DFT results

DFT-r2SCAN run on orthorhombic HfMnCoPt [Pmmm, #47], +0.5% biaxial strain parallel to (001) finished: net magnetization = 1.0 μ_B/atom
DFT-r2SCAN run on tetragonal UPd5Al2 [I4/mmm, #139], +0.75% biaxial strain parallel to (110) finished: net magnetization = 0.3 μ_B/atom
MGGAC run on tetragonal Fe2CoPt2Ni [P4mm, #99] finished: net magnetization = 1.6 μ_B/atom
optB88-vdW run on cubic FeTi2S4 [Fd-3m, #227], at 2 GPa finished: net magnetization = 0.0 μ_B/atom
MS-B86bl run on cubic CrMn2Cu [Fm-3m, #225] (remark: doubtful) finished: net magnetization = 1.1 μ_B/atom
DFT-r2SCAN run on tetragonal Ti4Mn3Pd [P4/mmm, #123], +1.6% [110] uniaxial strain (remark: doubtful) finished: net magnetization = 0.2 μ_B/atom
DFT-HSE06 run on MoTiTe4 [P2/m], on the lattice of HfTiTe4 finished: net magnetization = 0.4 μ_B/atom
MS2 run on hexagonal Y3MnAl3Ga2 [P-62m, #189] finished: net magnetization = 0.3 μ_B/atom
BLYP run on tetragonal Zn3FeS4 [I-42m, #121] finished: net magnetization = 0.5 μ_B/atom
DFT-HSE06 run on Co3Si [Pm-3m] finished: net magnetization = 1.3 μ_B/atom
PBEsol+SOC run on tetragonal nickel(III) phosphate [I4_1/a, #88], at 6 GPa finished: net magnetization = 0.5 μ_B/atom
r²SCAN+rVV10 run on rhombohedral CdCrF6 [R-3, #148] finished: net magnetization = 0.2 μ_B/atom
DFT-r2SCAN run on tetragonal RbNaLiNiO2 [I-4m2, #119], same cell size and shape as KNaLiNiO2 finished: net magnetization = 0.2 μ_B/atom
DFT-r2SCAN run on monoclinic MnAu3In [P2_1/m, #11] finished: net magnetization = 0.9 μ_B/atom
PBEsol+U+SOC run on K2MnGeF6 [R-3] finished: net magnetization = 0.5 μ_B/atom
PBEsol+SOC run on cubic MnCo2Pb [Fm-3m, #225], +0.75% [001] uniaxial strain finished: net magnetization = 1.3 μ_B/atom